Simulation summary

Within WC, HfCuSn (P63mc) is found to have a calculated band-gap energy of 0.00 eV.